When CdI2O2Pb2 (C2/m) is calculated with r²SCAN+rVV10, the m_dh* is 1.4 mₑ, the 300 K effective density of valence-band states N_V is 4.2e+19 cm^-3 and the VB1–VB2 splitting is 0.19 eV.